DFT results

[RS-DDH] CSe2 (Pbcn): calculated bandgap = 4.15 eV
[BEEF-vdW] Ba3Ga4Ge2 (C2/m), -0.75% biaxial strain in the (001) plane: calculated bandgap = 0.00 eV
[r2SCAN] In (R-3m): calculated bandgap = 0.00 eV; vs experimental value: In (phase not stated): band gap = 0 eV (a metal, no gap)
[vdW-DF] Tl3SeO4F (I4/mcm): calculated bandgap = 3.07 eV
[PBEsol+D3] Se (Cmme): calculated bandgap = 0.86 eV; vs experimental value: Se (P3121): band gap = 1.79 eV
[HSE06] ruthenium carbide (Immm): calculated bandgap = 0.00 eV
[HSE06+D3] PbRuO3 (P21/m): calculated bandgap = 1.14 eV
[r2SCAN0] CsPdC2N2Br (I4/mmm), at 4 GPa: calculated bandgap = 3.25 eV